DFT (r2SCAN) predicts that a Ga atom (bonded to 5 O; to 4 O without the defect; 2.43 Å from the defect) at interstitial H (charge -1; as a hydroxyl; nearest metals Ga at 2.4 Å, Zn at 2.5 Å, Zn at 2.5 Å, Zn at 2.9 Å and Ga at 3.1 Å) in InGaZnO4 (amorphous, low density, 5.53 g/cm³) (remark: such values missed their lab check; a learned potential made the glass; it may ionize in a larger cell; metals trap two of the electrons, and in HSE06 such forms are almost never as stable as charge +1; includes a lasting rearrangement of the glass) has a ⁷¹Ga quadrupolar coupling constant C_Q of 18.5 MHz and an asymmetry parameter η of the electric field gradient tensor of 0.42.